Simulation summary

Calculations on Cu6Ca2P5 [I4/mmm] (under biaxial strain of -2% in the (001) plane) with PBE yield a lattice parameter a of 3.933 angstrom, a c lattice constant of 25.10 angstrom, a theoretical density of 5.272 g/cm^3, a nearest-neighbor distance averaged over all atoms of 2.435 angstrom, a minimum first-shell distance around Ca of 2.983 angstrom and a distance from calcium to the furthest atom in its first coordination sphere of 3.195 angstrom. When unstrained Cu6Ca2P5 (I4/mmm) is measured, a = 4.015, c = 24.657 Å. With EAM (force field), we obtain for Al3TaTi2 [Pmmm] (under biaxial strain of +3% in the (100) plane) (remark: doubtful: it relaxed to a cell whose proportions differ from the given one's by over 8%) an E_strain of 15.16 meV atom⁻¹ and an average of the two in-plane principal stresses (tension taken as positive) of 4.302 GPa. Calculations on CaTiO3 (calcium titanium oxide) [P4mm] with HSEsol yield a calculated band gap Eg of 3.76 eV. In the lab, CaTiO3 (Pnma) shows a band gap of 3.4 eV (ceramic, approximate). With LDA, we obtain for TiSrO2Se [Pmm2] (under 7.5 GPa pressure) (remark: without LO-TO splitting) a highest phonon wavenumber at q = 0 (without LO–TO splitting) of 692 1/cm. With r2SCAN, we obtain for SnSi3 [C2/m] a lattice parameter a of 13.31 angstrom, a length of lattice vector b of 4.035 angstrom, a c lattice constant of 7.034 angstrom, a theoretical density of 3.621 g/cm^3, a nearest-neighbor distance averaged over all atoms of 2.405 angstrom and an angle between the a and c axes of the conventional cell of 99.75 deg. With SevenNet-l3i5 (machine-learned potential), we obtain for Ti2TaBa3O9 [P4/mmm] (under uniaxial strain of -4.5% in the [100] direction, other dimensions fixed) an E_strain of 27.52 meV atom⁻¹ and a uniaxial stress (+ tensile, − compressive) of -15.08 GPa. Calculations on ScBN2 [R-3m] with PET-OMat-S (machine-learned potential) yield a lowest zone-center optical phonon frequency (negative if imaginary) of -506.5 1/cm. With r2SCAN, we obtain for Al3GaN4 [Pm] a volume of 10.6 A^3/atom.